Calculated properties

* Al₀.₂₅Ga₀.₇₅N with SiO₂ films on its polar faces, Al atom (bonded to 1 O at 1.75 Å and 3 N at 1.90 to 1.93 Å; 0.8 Å into the Al0.25Ga0.75N from the interface at the metal face (0001) of Al0.25Ga0.75N) in a stack: PBEsol ΔSCF on HSE06 geometries (remark: atoms' shifts narrowly missed their lab check; one small model of the interface; the frozen core made Al's shifts 12% off in test molecules) Al 2p XPS peak shift toward higher binding energy from the average position inside the Al₀.₂₅Ga₀.₇₅N 0.00 eV, initial-state Al 2p binding-energy shift with respect to the average line position in the Al₀.₂₅Ga₀.₇₅N interior -0.26 eV, electronic relaxation contribution to the Al 2p BE shift from the average over interior aluminum atoms of the Al₀.₂₅Ga₀.₇₅N 0.26 eV
* H₂O₂-mediated Y–O bond scission in the Y₂O₃ model cluster YF₂(H₂O)-OY(OH)₂(H₂O) in water without cleavage of the etchant's O–O bond, 3 additional explicit H₂O, etchant at 1 mol L⁻¹, path starting with binding of the new group at the metal center: PBE0-D3(BJ)/SMD//B3LYP-D4 (remark: this method missed its lab check; the change with temperature is unreliable; the metal has fewer neighbors than in many solids, so may react far more easily than its film; the metal may hold too few waters; ωB97M-V's barriers on metals are below measured ones; forms with a further bridge, which can be much lower, were left out) log₁₀(k_TST/s⁻¹) per bond (80 °C, [etchant] = 1 M) 8.1
* Sb-substituted wurtzite GaN (25% cation-site substitution), fully relaxed, single Ga₃₆Sb₁₂N₄₈ SQS: HSE06 on r²SCAN+rVV10 geometries (remark: this method missed its lab check) calculated band gap E_g (counting any defect levels) 1.20 eV
* Co in P63/mmc, cleavage through a sheet of Nb on Co sites in the (0001) plane, 4.78 Nb per nm² or 1 per 4 primitive cells of the plane, neutral cell, cut between atomic planes 1.98 Å apart: r²SCAN on rescaled PBEsol geometries (remark: not checked against measurements) relaxed cleavage energy (sum over both faces) 4.23 J m-2
* splitting of SiH₃SiHSiH₃* into SiH₃SiH* and SiH₃* on the CoSi₂(111) surface with silicon as the outermost layer: RPBE//rev-vdW-DF2 (remark: not checked against measurements; a bond is so stretched that an adsorbate may be little more than its pieces) ΔE_r (each adsorbed species calculated separately) -0.31 eV
* tetragonal (P42/nmc) ZrO2 with Sc on 6.25% of the cation sites and Nb on 6.25% of the cation sites, stress-free, one quasi-random Zr28Sc2Nb2O64 cell: r²SCAN+rVV10 (remark: not checked against measurements) B_VRH 189 GPa, Hill-averaged shear modulus 66 GPa
* gaseous In(NEtMe)3, name: tris(ethylmethylamido)indium: B2GP-PLYP-D3(BJ)//ωB97X-D3(BJ) (remark: not checked against measurements) vertical ionisation energy (VIE) 7.28 eV, adiabatic ionization potential 6.73 eV, adiabatic electron affinity 0.80 eV, vertical detachment energy of the anion 1.55 eV
* reaction CpH* → (Cp)* + H* on Sc/Si-terminated ScSi(010) (axes c < a < b): rev-vdW-DF2 (remark: not checked against measurements) ΔE_r (each adsorbed species calculated separately) -0.98 eV